When WNbSe2Te2 [P3m1] is calculated with r2SCAN (remark: doubtful), the density of states within about 0.4 eV of the Fermi level is 0.420 states/eV per atom. When ZrPtSi [P4_222] is calculated with PBEsol, the density of states within about 0.4 eV of the Fermi level is 0.692 states/eV per atom and the energy relative to the F-43m order is 513.4 meV/atom.